Computed values

With SevenNet-0 (machine-learned potential), we obtain for Fe2CoPd2Ni3 (space group C2/m) (+1.6% biaxial strain in (010), no Poisson relaxation) an energy relative to the unstrained cell of 6.493 meV/atom and a mean in-plane stress, positive in tension of 5.173 GPa.